First-principles data

Q: What does RPBE//rev-vdW-DF2 give for the N(CH3)2* adlayer on hexagonal MoSi2(10-11) (Si termination) (1.07 nm² cell) (remark: not checked against measurements; the surface itself rearranges; at best metastable in rev-vdW-DF2; may be far too high, as forms that rebuild the surface were set aside)?
A: The integral formation energy per adsorbate at 7.5 nm⁻² coverage, vs. CH4(g), NH3(g) and H2(g) is 4.03 eV.

Task: estimate the r²SCAN+rVV10//rev-vdW-DF2 result for atomic Ti overlayer on Si-terminated TiSi2(111), Strukturbericht type C54 (1.36 nm² cell) (remark: not checked against measurements).
Answer: adsorbate formation energy averaged over the layer, 0.7 nm⁻², taking Ti(s) as the zero of energy for Ti -0.38 eV, adsorbate formation energy averaged over the layer, 2.9 nm⁻², taking Ti(s) as the zero of energy for Ti -0.36 eV and adsorbate formation energy averaged over the layer, 17.6 nm⁻², taking Ti(s) as the zero of energy for Ti -0.05 eV

Q: What does rev-vdW-DF2 give for Mo/N-terminated β-Mo2N(001) with an adsorbed layer of CH (1.08 nm² cell) (remark: not checked against measurements; the surface itself rearranges; lies above a mixture of thinner and denser layers in rev-vdW-DF2)?
A: The average formation energy per adsorbate at a coverage of 9.3 nm⁻², relative to gas-phase CH4 and H2 is 1.32 eV.

Q: What does RPBE//rev-vdW-DF2 give for atomic F adlayer on W(110) (1.14 nm² cell)?
A: The average formation energy per adsorbate at a coverage of 0.9 nm⁻², relative to gas-phase F2 is -3.55 eV, the average formation energy per adsorbate at a coverage of 2.6 nm⁻², relative to gas-phase F2 is -3.60 eV, the average formation energy per adsorbate at a coverage of 5.3 nm⁻², relative to gas-phase F2 is -3.60 eV, the average formation energy per adsorbate at a coverage of 7.9 nm⁻², relative to gas-phase F2 is -3.58 eV, the average formation energy per adsorbate at a coverage of 10.5 nm⁻², relative to gas-phase F2 is -3.54 eV and the average formation energy per adsorbate at a coverage of 14.1 nm⁻², relative to gas-phase F2 is -3.45 eV.

Task: estimate the rev-vdW-DF2 result for atomic N adlayer on Mo(111) (1.2 nm² cell) (remark: the surface itself rearranges; at best metastable in rev-vdW-DF2).
Answer: average formation energy per adsorbate at a coverage of 18.3 nm⁻², relative to gas-phase N2 -0.89 eV

Q: What does RPBE//rev-vdW-DF2 give for atomic B adlayer on Co(0001) (0.85 nm² cell) (remark: not checked against measurements)?
A: The average formation energy per adsorbate at a coverage of 1.2 nm⁻², relative to gas-phase BH3 and H2 is -0.04 eV.

Task: estimate the optB88-vdW//rev-vdW-DF2 result for an adlayer of atomic F on Si-terminated ZrSi2(021) (axes c < a < b) (0.92 nm² cell) (remark: not checked against measurements; the surface itself rearranges; lies above a mixture of thinner and denser layers in rev-vdW-DF2).
Answer: average formation energy per adsorbate at a coverage of 8.7 nm⁻², relative to gas-phase F2 -4.10 eV

Task: estimate the RPBE//rev-vdW-DF2 result for an adlayer of CN on the Si termination of MnP-type RhSi(011) in the b < a < c setting (1.58 nm² cell) (remark: not checked against measurements; the surface itself rearranges).
Answer: integral formation energy per adsorbate at 7.6 nm⁻² coverage, vs. CH4(g), NH3(g) and H2(g) 3.17 eV and integral formation energy per adsorbate at 10.7 nm⁻² coverage, vs. CH4(g), NH3(g) and H2(g) 3.47 eV

Q: What does r²SCAN+rVV10//rev-vdW-DF2 give for an adsorbate layer of SiCl on Mo3Si(110) with Si termination (1.35 nm² cell) (remark: not checked against measurements)?
A: The integral formation energy per adsorbate at 9.6 nm⁻² coverage, vs. SiH4(g), HCl(g) and H2(g) is -1.21 eV and the integral formation energy per adsorbate at 11.8 nm⁻² coverage, vs. SiH4(g), HCl(g) and H2(g) is -0.94 eV.

Task: estimate the r²SCAN+rVV10//rev-vdW-DF2 result for an adlayer of atomic N on Sc/Si-terminated ScSi(010) (axes c < a < b) (1.16 nm² cell) (remark: not checked against measurements; the surface itself rearranges).
Answer: average formation energy per adsorbate at a coverage of 14.6 nm⁻², relative to gas-phase N2 -1.58 eV and average formation energy per adsorbate at a coverage of 15.5 nm⁻², relative to gas-phase N2 -1.54 eV

Task: estimate the optB88-vdW//rev-vdW-DF2 result for an adlayer of Cp on Ru(10-11) (1.59 nm² cell) (remark: not checked against measurements; at best metastable in rev-vdW-DF2; a forced packing, past saturation).
Answer: average formation energy per adsorbate at a coverage of 5.0 nm⁻², relative to gas-phase CH4 and H2 5.33 eV

Q: What does r²SCAN+rVV10//rev-vdW-DF2 give for N,N'-dimethylacetamidinate adsorbates on the Al/Co-terminated CoAl(110) surface (0.91 nm² cell, Me-amd: N,N'-dimethylacetamidinate) (remark: not checked against measurements; the slab's lower magnetic state isn't used)?
A: The integral formation energy per adsorbate at 1.1 nm⁻² coverage, vs. CH4(g), NH3(g) and H2(g) is 3.19 eV, the integral formation energy per adsorbate at 2.2 nm⁻² coverage, vs. CH4(g), NH3(g) and H2(g) is 3.22 eV, the integral formation energy per adsorbate at 3.3 nm⁻² coverage, vs. CH4(g), NH3(g) and H2(g) is 3.57 eV and the integral formation energy per adsorbate at 4.4 nm⁻² coverage, vs. CH4(g), NH3(g) and H2(g) is 4.13 eV.